First-principles data

Task: estimate the r2SCAN result for an O atom (bonded to 1 In, 1 Ga and 1 Zn; 2.47 Å from the defect) at interstitial H (charge -1; as H on metal; nearest metals Zn at 1.6 Å, Ga at 1.7 Å, Zn at 3.0 Å, Ga at 3.2 Å and In at 3.3 Å) in amorphous InGaZnO$_4$ quenched at 3 K/ps (remark: not checked against measurements; a learned potential made the glass; usually not the lowest form at this charge; without the cell's charged background, about 0.2 eV higher per unit of positive charge; with the core hole its sign may differ).
Answer: initial-state chemical shift of the O 1s binding energy from its mean in the defect-free film -0.10 eV and O 1s binding energy shift without final-state effects, relative to the same atom in the absence of the defect -0.37 eV

Task: estimate the r²SCAN+rVV10 result for the etch step (*Si)2(*SiH)Si• + CCl4(g) → (*Si)2(*SiH)SiCl + CCl3(g) (the dangling bond taking Cl from CCl4) on hydrogen-passivated Si(100)-2×1 surface with one hydrogen atom on each dimer atom (1.18 nm² slab model).
Answer: zero-point vibrational energy (ZPVE) correction to the pre-reaction adsorption energy 0.01 eV and ZPE correction to the reaction energy (separated reactants → separated products) -0.01 eV

Task: estimate the r2SCAN result for interstitial Si near the interface of HfO2/SiO2 on Si(001) (2.6 Å into the amorphous SiO2 from interface 1, the upper (001) face of Si against SiO2, bonded to 2 O at charge +2, bonded to 1 O + 2 Si at charge -2) (remark: one site in one model; one charge is only metastable; its depth differs with its charge; the same calculation in HSE06 missed its lab check).
Answer: +2/+1 trap level above the silicon valence band edge -0.47 eV

Task: estimate the r²SCAN+rVV10 result for the etch step *Al + *OH + HCl(g) → *Al-Cl + H2O(g) (HCl turning OH into H2O) on AlN(0001) surface with three quarters of its outermost Al atoms capped by OH and the remainder by H$_2$O (1.00 nm² slab model) (remark: other bonds change too; the polar slab has an unscreened field; the saddle covers only a later part of the step; the saddle may be that of another motion; the surface is metastable, as it has a lower form; so low a frequency is only rough).
Answer: lower bound for the imaginary wavenumber at the transition state 87 1/cm

Q: What does r²SCAN with half a core hole give for a random O atom in amorphous indium zinc oxide with an atomic In:Zn ratio of 1:5 (no defects) (remark: such values missed their lab check; a learned potential made the glass)?
A: The site-averaged O K-edge XANES onset energy (48 sites, 0.25 Mb cross-section criterion, 1 eV broadening, energy scale aligned with the measured ZnO peak) is 531.65 eV, the lowest O K-edge XAS onset energy among 48 sites (at a cross section of 0.25 Mb, broadened by 1 eV, aligned to the experimental ZnO peak) is 530.92 eV, the O K-edge XANES onset energy (maximum across 48 sites, 0.25 Mb cross-section criterion, 1 eV broadening, energy scale aligned with the measured ZnO peak) is 532.35 eV, the 1σ dispersion in the onset position of the oxygen K absorption edge over 48 sites is 0.35 eV, the average O K-edge NEXAFS onset energy (6 sites each bonded to 2 In and 2 Zn, 0.25 Mb cross-section criterion, 1 eV broadening, aligned using the experimental ZnO peak) is 531.44 eV and the average O K-edge NEXAFS onset energy (4 sites each bonded to 1 In and 2 Zn, 0.25 Mb cross-section criterion, 1 eV broadening, aligned using the experimental ZnO peak) is 531.10 eV.

Task: estimate the LAK ΔSCF on r²SCAN geometries result for an O atom (of a hydroxyl; neighbours Ga at 2.18 Å (which has 5 O), In at 2.21 Å (6 O), In at 2.45 Å (4 O); H at 0.971 Å; 0.97 Å from the defect) at interstitial H (charge -1; as a hydroxyl; nearest metals Ga at 2.5 Å, In at 2.7 Å, Ga at 2.9 Å, In at 2.9 Å and Ga at 3.1 Å) in a-In–Ga–Zn–O with cation ratio In:Ga:Zn = 2:3:1 (remark: a learned potential made the glass; metals trap two of the electrons, and in HSE06 such forms are almost never as stable as charge +1; without the cell's charged background, about 0.2 eV higher per unit of positive charge).
Answer: O 1s binding energy relative to the average for oxygen in the defect-free film 0.86 eV

Q: What does RPBE on r²SCAN geometries give for the Cr interstitial in NNb (space group P$\bar{6}$m2) (remark: not checked against measurements)?
A: The dissolution energy of Cr, referenced to bulk Cr is 7.32 eV.

Q: What does r²SCAN+rVV10//rev-vdW-DF2 give for the reaction Rh(acac)(cod)* → Rh(acac)* + cod* on Rh(211) precovered with 5.6 Al per nm² (1.78 nm² cell, acac: acetylacetonate, cod: 1,5-cyclooctadiene) (remark: the same calculation in rev-vdW-DF2 missed its lab check on clean surfaces' barriers; the slab's lower magnetic state isn't used)?
A: The saddle-point energy with respect to the gaseous reactant is -2.75 eV.

Task: estimate the PBEsol on r²SCAN+rVV10 geometries result for an isolated slab with 6 metal-atom layers built from bulk non-polar Pbcn HfO$_2$ in the (010) orientation (orientation given for a 4.9 × 5.7 × 5.2 Å bulk cell, each surface carrying 1 adsorbed H$_2$O per 25 Å²) (remark: not checked against measurements; it may have no barrier to the lower form; sensitive to the arrangement of H; only metastable).
Answer: vacuum-level difference ΔE$_{vac}$ between the two sides (absolute value) 0.00 eV

Task: estimate the HSE06 on r²SCAN geometries result for an O atom (bonded to 2 Ga and 2 Zn at 1.88 to 2.08 Å) in amorphous gallium zinc oxide with an atomic Ga:Zn ratio of 1:2 (no defects, quench #6) (remark: such values missed their lab check; a learned potential made the glass).
Answer: ¹⁷O quadrupole coupling constant (C_Q) -2.37 MHz

Q: What does RPBE//rev-vdW-DF2 give for Sc(acac)3 adsorbed on Al/Sc-terminated Al3Sc(111) precovered with 4.9 CH3 per nm² (2.03 nm² cell, acac: acetylacetonate) (remark: the same calculation in rev-vdW-DF2 missed its lab check on clean surfaces)?
A: The E$_{ad}$ (negative = bound) is 2.80 eV.

Task: estimate the ωB97M-V/C-PCM//B3LYP-D4 result for Si-O scission by HF$_2$⁻(aq) in SiF$_3$-OAl(OH)$_2$(H$_2$O) (Al silicate cluster) (microsolvated by 3 extra waters, 1 mol/L etchant, associative route) (remark: this method missed its lab check; another path, with a much lower barrier, may be taken instead; the metal has fewer neighbors than in many solids, so may react far more easily than its film; the metal may hold too few waters; forms with a further bridge, which can be much lower, were left out).
Answer: Gibbs energy of activation at 25 °C taken as the largest increase from the reactants or any preceding minimum 45.7 kJ/mol and log10 of the Eyring rate constant per bond (s⁻¹) at 25 °C and 1 M etchant 4.8

Q: What does r2SCAN give for vanadium (V, which isn't a vacancy) on Hf's site in HfSiO4 (space group I41/amd) (charge +1)?
A: The O Bader charge (mean of 4 atoms, 2.0 Å from defect centre) is -1.35 e, the O Bader charge (mean of 4 atoms, 2.2 Å from defect centre) is -1.38 e, the Si Bader charge (mean of 2 atoms, 3.0 Å from defect centre) is 3.18 e, the Si Bader charge (mean of 4 atoms, 3.5 Å from defect centre) is 3.18 e and the Hf Bader charge (mean of 2 atoms, 3.6 Å from defect centre) is 2.74 e.

Task: estimate the HSE06 (partly with r²SCAN force constants) + T-matrix result for a vacancy on the O sublattice of alpha-BeO (charge state +2) (remark: not checked against measurements; the defect's scattering is probably a little low; a charged defect's resonance can depend on the cell's size; a lower structure may have been missed; this charge state may not be the stable one).
Answer: lowest frequency of resonant phonon scattering, identified from phase shifts, sharp or broad 7.1 THz

Q: What does r2SCAN give for an O atom (bonded to 2 Ga and 1 Zn; 3.64 Å from the defect) at an O vacancy holding two H (charge 0; as two H on metals; the missing O was bonded to 2 Ga and 1 Zn; nearest metals Ga at 1.7 Å, Zn at 1.8 Å, Ga at 2.1 Å, Ga at 3.0 Å and Ga at 3.3 Å) in amorphous gallium zinc oxide with an atomic Ga:Zn ratio of 2:1 (remark: such values missed their lab check; a learned potential made the glass)?
A: The ¹⁷O quadrupole coupling constant (C_Q) is 5.05 MHz and the EFG tensor asymmetry is 0.46.

Q: What does r2SCAN give for an isolated [2$\bar{1}$$\bar{1}$0] wire in vacuum, 0.87 nm in diameter, of Pd$_2$Si (space group P$\bar{6}$2m) (27 atoms/cell, cell formula Pd$_{18}$Si$_9$, 300 K, I ∥ wire axis) (remark: not checked against measurements; partly reconstructed from the ideal cut; very sensitive to the Fermi level)?
A: The G$_{ball}$ (ΔE$_F$ = -0.2 eV) is 1.76 G₀, the G$_{ball}$ (ΔE$_F$ = -0.1 eV) is 1.67 G₀, the G$_{ball}$ (ΔE$_F$ = +0.1 eV) is 5.22 G₀ and the G$_{ball}$ (ΔE$_F$ = +0.2 eV) is 3.55 G₀.

Task: estimate the r2SCAN result for an In dangling bond (backed by two P and one O) with Si in place of the In near the interface of HfO2 on In-terminated InP(001) (interface 2: InP(001)/HfO$_2$, lower InP face, cation termination, 1.0 Å into InP) (remark: one site in one model; one charge is only metastable; the same calculation in HSE06 missed its lab check).
Answer: defect transition level (+2/0) above E$_V$ of InP 1.35 eV

Task: estimate the HSE06 result for a pair made of Al substituting for Zr and Cl substituting for O in monoclinic O$_2$Zr (charge +1, spin 1/2, on the O site with 3 Zr at a mean 2.09 Å, about C1 symmetry, nucleus: Al with 5 O at 1.81 to 2.04 Å and 1 Cl at 2.31 Å, part of the defect, 3.16 Å from the atom with the most spin) (remark: this charge is never the stable one; the isotropic part lacks core polarization).
Answer: smallest-magnitude principal value of the ²⁷Al hyperfine tensor 0.28 MHz, intermediate-magnitude principal component of A(²⁷Al) 0.47 MHz and largest-magnitude principal value of the ²⁷Al hyperfine tensor 2.16 MHz

Q: What does HISS give for interstitial H in a non-crystalline In-Ga-Zn mixed oxide (In:Ga:Zn = 1:3:6 by moles of metal) (N = 154 atoms, sample 3, E$_F$ − E$_{CBM}$ = 0, with respect to ½H$_2$) (remark: a learned potential made the glass; not checked against measurements)?
A: The defect formation energy at the lowest-energy site, q = +1 is -0.46 eV.

Q: What does B3LYP-D4/C-PCM give for TS1 (aqueous Si–Ge cleavage by NH$_2$O⁻, SiH$_3$-GeH$_3$ cluster model of SiGe) (3 further explicit waters, etchant at 1 mol/L, associative path; at this point: Si-O forms)?
A: The Si-Ge bond distance (bond to the leaving group) is 2.391 Å, the unsigned wavenumber of the imaginary mode is 30 1/cm, the bond-forming Si–O distance is 3.332 Å and the forming bond–leaving group bond angle is 77 °.

Q: What does HSE06 give for a C dangling bond (backed by three Si) with added F near the interface of Al2O3 on 4H-SiC(0001) (1.0 Å into the 4H-SiC from interface 2, the C face, (000-1), of 4H-SiC against Al2O3) (remark: one site in one model; a lower structure may be missing; the passivant doesn't stay bonded at the defect; the defect moves or rebonds away from this site; its depth differs with its charge; this method missed its lab check)?
A: The position of the 0/-1 charge transition level relative to the valence-band maximum of 4H-SiC is 0.95 eV.

Task: estimate the r2SCAN result for Ti diffusing by the vacancy mechanism in NV (space group P$\bar{6}$m2) (V-site substitutional–vacancy pair, vacancy also on the V site).
Answer: net atomic charge of Ti from Bader analysis, lowest-energy state 1.77 e, μ(Ti) in the lowest-energy state 0 μ_B, relaxation volume Ω$_{rel}$ of the lowest-energy state 0.3 Å3, shortest Ti–N interatomic distance in the most stable configuration 2.05 Å and shortest Ti–V interatomic distance in the most stable configuration 2.64 Å

Q: What does HSE06 on r²SCAN+rVV10 geometries give for polar orthorhombic (Pca21) ZrO2 with La on 6.25% of the cation sites and compensating vacancies on 1.56% of the O sites ((001) film at +1% biaxial strain, one quasi-random Zr30La2O63 cell, uniform polarization reversal with the polar and spacer layers swapping roles)?
A: The computed energy gap (at the transition state) is 5.05 eV.

Q: What does LAK on r²SCAN geometries give for a Ga atom (bonded to 4 O; 3.39 Å from the defect) at an O vacancy (charge +2; the missing O was bonded to 2 In and 1 Ga; nearest metals Ga at 2.1 Å, In at 2.2 Å, In at 2.4 Å, Ga at 2.9 Å and Ga at 3.4 Å) in amorphous indium gallium oxide with an atomic In:Ga ratio of 1:2 (remark: such values missed their lab check; a learned potential made the glass)?
A: The ⁷¹Ga quadrupole coupling constant (C_Q) is 20.6 MHz.